Calculated properties

B3AsP2 (space group Cmc21), (310) surface | r2SCAN+rVV10 | surface energy: 1.7 J/m²
Sn7Nb12O44 (space group P-1), (100) surface | DFT (r2SCAN) | surface energy: 1.1 J/m²
Li2Ga2GeS6(110) (space group Fdd2, no. 43) | DFT (r2SCAN) | surface energy: 0.6 J/m²
LuScSb2 (space group P-3m1), (10-12) surface | r2SCAN+rVV10 | surface energy: 1.1 J/m²